First-principles data

* C2Hf3Si [P63/mmc, no. 194], compare: mixture: PBEsol against the same mixture relaxed again formation energy with respect to competing phases (PBEsol) 37 meV/atom
* Al2NSc6 [Fm-3m, no. 225], compare: mixture: PBEsol against the same mixture relaxed again formation energy with respect to competing phases (PBEsol) 33 meV/atom